DFT results

## CaPdF5 (C2/c)
r²SCAN results
electron effective mass: 3.00 m_e

## monoclinic Y$_4$N$_2$Te$_3$ (C2/m)
r²SCAN+rVV10 results
electron effective mass: 0.44 m_e

## triclinic KGdMo$_2$O$_8$
r²SCAN results
electron effective mass: 19.00 m_e

## trigonal KMnSbI$_6$ (P312)
r²SCAN+U+rVV10 results
electron effective mass: 1.10 m_e

## monoclinic LiMnSc$_4$S$_8$ (lithium manganese scandium sulfide) (Cm)
r²SCAN results
electron effective mass: 1.30 m_e

## CaC2O4 (C2/m)
r²SCAN results
electron effective mass: 4.80 m_e

## monoclinic C$_{28}$H$_{32}$CdO$_9$ (C2)
r²SCAN+rVV10 results
electron effective mass: 3.70 m_e

## trigonal PaP$_2$O$_6$F$_2$ (P$\bar{3}$m1)
r²SCAN+rVV10 results
electron effective mass: 6.10 m_e

## Ba4Nb2O9 (P-3m1)
r²SCAN results
electron effective mass: 0.85 m_e

## HgGaAlS4 (I-4)
r²SCAN results
electron effective mass: 0.27 m_e

## rhombohedral RbKLiAs (rubidium potassium lithium arsenide) (R3m)
r²SCAN+rVV10 results
electron effective mass: 0.19 m_e

## orthorhombic KEuMnO$_3$ (potassium europium manganese oxide) (Cmcm)
r²SCAN+U results
electron effective mass: 11.00 m_e

## rhombohedral RbBa$_2$Mg$_2$F$_9$ (rubidium barium magnesium fluoride) (R3m)
r²SCAN results
electron effective mass: 0.50 m_e

## trigonal CsGd(SeO$_4$)$_2$ (P$\bar{3}$)
r²SCAN results
electron effective mass: 2.20 m_e

## monoclinic IrBrCl$_2$ (C2/m)
r²SCAN+rVV10 results
electron effective mass: 1.90 m_e

## triclinic PtS$_6$Cl$_2$ (P$\bar{1}$)
r²SCAN+rVV10 results
electron effective mass: 1.20 m_e

## orthorhombic LiCaBi intermetallic (Pnma)
r²SCAN+rVV10 results
electron effective mass: 0.51 m_e

## orthorhombic Ba$_3$Y$_2$H$_2$O$_5$ (Imm2)
r²SCAN results
electron effective mass: 2.70 m_e

## monoclinic LaErS$_3$ (lanthanum erbium sulfide) (P2$_1$/m)
r²SCAN results
electron effective mass: 0.50 m_e

## PbGaNbO5 (C2/c)
r²SCAN results
electron effective mass: 1.50 m_e

## TlCuTiSe3 (P21/m)
r²SCAN results
electron effective mass: 1.50 m_e

## monoclinic TlTi$_2$Cl$_6$ (thallium titanium chloride) (C2/m)
r²SCAN+U+rVV10 results
electron effective mass: 5.30 m_e

## K2NpPuSe4 (P2/m)
r²SCAN+rVV10 results
electron effective mass: 9.50 m_e

## triclinic C$_{16}$H$_{26}$Cl$_4$N$_2$O$_8$Pt (P$\bar{1}$)
r²SCAN+rVV10 results
electron effective mass: 5.00 m_e

## monoclinic La2ZnIrO6 (P21/c)
r²SCAN results
electron effective mass: 3.20 m_e

## monoclinic Rb$_3$NpSb$_2$Te$_6$ (C2/m)
r²SCAN+rVV10 results
electron effective mass: 0.64 m_e

## triclinic C$_{12}$H$_{15}$ClN$_2$O$_2$S (P$\bar{1}$)
r²SCAN+rVV10 results
electron effective mass: 7.30 m_e

## K3InBi2 (Ibam)
r²SCAN+rVV10 results
electron effective mass: 0.11 m_e

## orthorhombic PbBiCu$_4$FeS$_6$ (Pmc2$_1$)
r²SCAN results
electron effective mass: 6.50 m_e

## orthorhombic LaIBr$_2$ (Cmcm)
r²SCAN+rVV10 results
electron effective mass: 1.30 m_e

## orthorhombic RbMgAlH$_6$ (rubidium magnesium aluminum hydride) (Imma)
r²SCAN results
electron effective mass: 0.46 m_e

## rhombohedral Cs$_3$Rb$_3$CdBr$_8$ (cesium rubidium cadmium bromide) (R$\bar{3}$m)
r²SCAN+rVV10 results
electron effective mass: 0.53 m_e